Computed values

crystal  space group  case  method  result
GdO₆Sr₂Ta  C2/m  155Gd Mössbauer resonance  r²SCAN  Gd isomer shift relative to the SmPd₃ source 0.44 mm/s; Gd quadrupole coupling constant -3.24 mm/s; gadolinium electric field gradient (Vzz) -7.36 ×10²¹ V/m²; Gd quadrupolar asymmetry parameter ηQ 0.25
EuGdH₆Na  P3  155Gd Mössbauer resonance  r²SCAN  Gd isomer shift relative to the SmPd₃ source 0.47 mm/s; Gd quadrupole coupling constant -4.08 mm/s; gadolinium electric field gradient (Vzz) -9.26 ×10²¹ V/m²; Gd quadrupolar asymmetry parameter ηQ 0.00
GdK₃P₂  Ibam  155Gd Mössbauer resonance  r2SCAN+rVV10  Gd isomer shift relative to the SmPd₃ source 0.30 mm/s; Gd quadrupole coupling constant -5.97 mm/s; gadolinium electric field gradient (Vzz) -13.6 ×10²¹ V/m²; Gd quadrupolar asymmetry parameter ηQ 0.15
GdIr₂La₂Mg₃Pd  Amm2  155Gd Mössbauer resonance  r²SCAN  Gd isomer shift relative to the SmPd₃ source 0.18 mm/s; Gd quadrupole coupling constant 3.07 mm/s; gadolinium electric field gradient (Vzz) 6.97 ×10²¹ V/m²; Gd quadrupolar asymmetry parameter ηQ 0.98
GdIrOsSi₂  I-4m2  155Gd Mössbauer resonance  r²SCAN  Gd isomer shift relative to the SmPd₃ source 0.51 mm/s; Gd quadrupole coupling constant -6.13 mm/s; gadolinium electric field gradient (Vzz) -13.9 ×10²¹ V/m²; Gd quadrupolar asymmetry parameter ηQ 0.00
CuGd₂O₄  Cmce  155Gd Mössbauer resonance  r²SCAN  Gd isomer shift relative to the SmPd₃ source 0.51 mm/s; Gd quadrupole coupling constant -2.87 mm/s; gadolinium electric field gradient (Vzz) -6.53 ×10²¹ V/m²; Gd quadrupolar asymmetry parameter ηQ 0.84
GdO₂SeY  P3m1  155Gd Mössbauer resonance  r²SCAN  Gd isomer shift relative to the SmPd₃ source 0.51 mm/s; Gd quadrupole coupling constant -0.29 mm/s; gadolinium electric field gradient (Vzz) -0.65 ×10²¹ V/m²; Gd quadrupolar asymmetry parameter ηQ 0.01
GdSe₆Tl₉  I4/m  155Gd Mössbauer resonance  r2SCAN+rVV10  Gd isomer shift relative to the SmPd₃ source 0.51 mm/s; Gd quadrupole coupling constant -3.04 mm/s; gadolinium electric field gradient (Vzz) -6.91 ×10²¹ V/m²; Gd quadrupolar asymmetry parameter ηQ 0.00
BaGdSi4N7  P63mc  155Gd Mössbauer spectrum  r²SCAN  Gd isomer shift relative to the SmPd₃ source 0.36 mm/s; Gd quadrupole coupling constant -1.52 mm/s; gadolinium electric field gradient (Vzz) -3.46 ×10²¹ V/m²; Gd quadrupolar asymmetry parameter ηQ 0.00
GdZr2F11  Ibam  155Gd Mössbauer spectrum  r²SCAN  Gd isomer shift relative to the SmPd₃ source 0.64 mm/s; Gd quadrupole coupling constant 5.20 mm/s; gadolinium electric field gradient (Vzz) 11.8 ×10²¹ V/m²; Gd quadrupolar asymmetry parameter ηQ 0.24
Cl₆Cs₂GdNa double perovskite  -  155Gd Mössbauer resonance  r2SCAN+rVV10  Gd isomer shift relative to the SmPd₃ source 0.50 mm/s; Gd quadrupole coupling constant 0.00 mm/s
B₄GdOs  Pbam  155Gd Mössbauer resonance  r²SCAN  Gd isomer shift relative to the SmPd₃ source 0.55 mm/s; Gd quadrupole coupling constant 3.21 mm/s; gadolinium electric field gradient (Vzz) 7.30 ×10²¹ V/m²; Gd quadrupolar asymmetry parameter ηQ 0.29
Gd2Ni2Sn  Cmmm  155Gd Mössbauer spectrum  r²SCAN  Gd isomer shift relative to the SmPd₃ source 0.25 mm/s; Gd quadrupole coupling constant -1.91 mm/s; gadolinium electric field gradient (Vzz) -4.34 ×10²¹ V/m²; Gd quadrupolar asymmetry parameter ηQ 0.57
CuGdSe₃Sr  Pnma  155Gd Mössbauer resonance  r2SCAN+rVV10  Gd isomer shift relative to the SmPd₃ source 0.55 mm/s; Gd quadrupole coupling constant -0.58 mm/s; gadolinium electric field gradient (Vzz) -1.32 ×10²¹ V/m²; Gd quadrupolar asymmetry parameter ηQ 0.46
Au₂Gd₂Sn  P4/mbm  155Gd Mössbauer resonance  r²SCAN  Gd isomer shift relative to the SmPd₃ source 0.37 mm/s; Gd quadrupole coupling constant 4.28 mm/s; gadolinium electric field gradient (Vzz) 9.73 ×10²¹ V/m²; Gd quadrupolar asymmetry parameter ηQ 0.99
scheelite GdO₄V  -  155Gd Mössbauer resonance  r²SCAN  Gd isomer shift relative to the SmPd₃ source 0.57 mm/s; Gd quadrupole coupling constant -3.45 mm/s; gadolinium electric field gradient (Vzz) -7.85 ×10²¹ V/m²; Gd quadrupolar asymmetry parameter ηQ 0.00
GdOPZn  R-3m  155Gd Mössbauer resonance  r²SCAN  Gd isomer shift relative to the SmPd₃ source 0.53 mm/s; Gd quadrupole coupling constant 0.21 mm/s; gadolinium electric field gradient (Vzz) 0.47 ×10²¹ V/m²; Gd quadrupolar asymmetry parameter ηQ 0.02
GdRbSTe  R3m  155Gd Mössbauer resonance  r2SCAN+rVV10  Gd isomer shift relative to the SmPd₃ source 0.53 mm/s; Gd quadrupole coupling constant 1.83 mm/s; gadolinium electric field gradient (Vzz) 4.15 ×10²¹ V/m²; Gd quadrupolar asymmetry parameter ηQ 0.00
B₄GdMo  Pbam  155Gd Mössbauer resonance  r²SCAN  Gd isomer shift relative to the SmPd₃ source 0.52 mm/s; Gd quadrupole coupling constant -3.39 mm/s; gadolinium electric field gradient (Vzz) -7.70 ×10²¹ V/m²; Gd quadrupolar asymmetry parameter ηQ 0.53
BrFGdH  R-3m  155Gd Mössbauer resonance  r2SCAN+rVV10  Gd isomer shift relative to the SmPd₃ source 0.61 mm/s; Gd quadrupole coupling constant 2.70 mm/s; gadolinium electric field gradient (Vzz) 6.13 ×10²¹ V/m²; Gd quadrupolar asymmetry parameter ηQ 0.00
GdAu2O4  C2/c  155Gd Mössbauer spectrum  r²SCAN  Gd isomer shift relative to the SmPd₃ source 0.55 mm/s; Gd quadrupole coupling constant -1.19 mm/s; gadolinium electric field gradient (Vzz) -2.70 ×10²¹ V/m²; Gd quadrupolar asymmetry parameter ηQ 0.51
Cu₂GdLuO₂S₂  P4mm  155Gd Mössbauer resonance  r²SCAN  Gd isomer shift relative to the SmPd₃ source 0.50 mm/s; Gd quadrupole coupling constant 4.17 mm/s; gadolinium electric field gradient (Vzz) 9.47 ×10²¹ V/m²; Gd quadrupolar asymmetry parameter ηQ 0.00
AcGdO₃  Pnma  155Gd Mössbauer resonance  r²SCAN  Gd isomer shift relative to the SmPd₃ source 0.45 mm/s; Gd quadrupole coupling constant 2.71 mm/s; gadolinium electric field gradient (Vzz) 6.17 ×10²¹ V/m²; Gd quadrupolar asymmetry parameter ηQ 0.60
Cu₂GdZn₃  P6/mmm  155Gd Mössbauer resonance  r²SCAN  Gd isomer shift relative to the SmPd₃ source 0.43 mm/s; Gd quadrupole coupling constant 2.68 mm/s; gadolinium electric field gradient (Vzz) 6.10 ×10²¹ V/m²; Gd quadrupolar asymmetry parameter ηQ 0.01
BrGdS  P2₁/c  155Gd Mössbauer resonance  r2SCAN+rVV10  Gd isomer shift relative to the SmPd₃ source 0.56 mm/s; Gd quadrupole coupling constant 4.09 mm/s; gadolinium electric field gradient (Vzz) 9.29 ×10²¹ V/m²; Gd quadrupolar asymmetry parameter ηQ 0.78
KGdP₂O₇·2H₂O  P2₁/c  155Gd Mössbauer resonance  r²SCAN  Gd isomer shift relative to the SmPd₃ source 0.57 mm/s; Gd quadrupole coupling constant 3.27 mm/s; gadolinium electric field gradient (Vzz) 7.43 ×10²¹ V/m²; Gd quadrupolar asymmetry parameter ηQ 0.32
CsCuGd₂S₄  Cmcm  155Gd Mössbauer resonance  r2SCAN+rVV10  Gd isomer shift relative to the SmPd₃ source 0.55 mm/s; Gd quadrupole coupling constant 1.13 mm/s; gadolinium electric field gradient (Vzz) 2.58 ×10²¹ V/m²; Gd quadrupolar asymmetry parameter ηQ 0.02
KGdAuSe3  Cmcm  155Gd Mössbauer spectrum  r2SCAN+rVV10  Gd isomer shift relative to the SmPd₃ source 0.55 mm/s; Gd quadrupole coupling constant 2.54 mm/s; gadolinium electric field gradient (Vzz) 5.77 ×10²¹ V/m²; Gd quadrupolar asymmetry parameter ηQ 0.42
Be₁₃Gd  Fm-3c  155Gd Mössbauer resonance  r²SCAN  Gd isomer shift relative to the SmPd₃ source 0.48 mm/s
Gd₂S₂Te  P-3m1  155Gd Mössbauer resonance  r2SCAN+rVV10  Gd isomer shift relative to the SmPd₃ source 0.55 mm/s; Gd quadrupole coupling constant 2.08 mm/s; gadolinium electric field gradient (Vzz) 4.73 ×10²¹ V/m²; Gd quadrupolar asymmetry parameter ηQ 0.01
GdPRu₂Si  I4mm  155Gd Mössbauer resonance  r²SCAN  Gd isomer shift relative to the SmPd₃ source 0.49 mm/s; Gd quadrupole coupling constant -6.15 mm/s; gadolinium electric field gradient (Vzz) -14.0 ×10²¹ V/m²; Gd quadrupolar asymmetry parameter ηQ 0.01
GdPd  Cmcm  155Gd Mössbauer resonance  r²SCAN  Gd isomer shift relative to the SmPd₃ source 0.11 mm/s; Gd quadrupole coupling constant -1.06 mm/s; gadolinium electric field gradient (Vzz) -2.40 ×10²¹ V/m²; Gd quadrupolar asymmetry parameter ηQ 0.45